compound	space group	case	theory	remark	result
Au4PdIn intermetallic	C2/m	-	r2SCAN	-	electrical resistivity at 300 K 8.0 uOhm cm
ordered HgTe0.5Se0.5	Pmn2_1	-	BEEF-vdW	-	largest normal-mode wavenumber at the simulation cell's Brillouin-zone center 160.0 cm-1; ΔE_mix vs. Pnma HgSe and Pnma HgTe 9.145 meV/atom
ordered Cd0.4Hg0.4Zn0.2Se	Cm	-	SG4	without LO-TO splitting	top zone-centre optical mode 210 cm-1
Sc2AlSiGe	Imm2	-	HSE06	-	lowest optical phonon frequency at Γ (imaginary shown as negative) 128.1 cm-1
La6Al2O (lanthanum aluminum oxide)	Fm-3m	-	PBEsol	-	formation energy -0.74 eV atom⁻¹
Hf2Sn3S10	P-3m1	+5.4% shear strain between [11-20] and [0001]	MACE-MPA-0+D3(BJ) (machine-learned potential)	without LO-TO splitting	top zone-centre optical mode 352 cm-1
Rb2VF4 (rubidium vanadium fluoride)	I4/mmm	-	PBEsol	-	electron effective mass m* 0.50 m0
Ba2TiNbO6 (barium titanium niobium oxide)	Fm-3m	-	PBEsol	-	formation energy -3.12 eV atom⁻¹
YRuAl intermetallic	P-6m2	-	PBEsol	-	computed E_g 0.00 eV
YRe2Ga2C (yttrium rhenium gallium carbide)	P4/mmm	using the YMn2Ga2C cell parameters	vdW-DF-cx	-	DOS near E_F (about ±0.2 eV) 0.438 states/eV per atom
Ag2TiCrS4 (silver titanium chromium sulfide)	P2/m	-	optB86b-vdW	-	computed E_g 0.00 eV
NbAuAl2 intermetallic	P4/mmm	biaxially strained by +2% in the (100) plane	r2SCAN	without LO-TO splitting	top zone-centre optical mode 326 cm-1